DFT results

## orthorhombic B2 Bi2 O7 Zn1 [Pba2, #32], r2SCAN-optimized structure
DD-r2SCANH with spin-orbit coupling results
calculated minimum vertical gap between the valence and conduction bands: 4.52 eV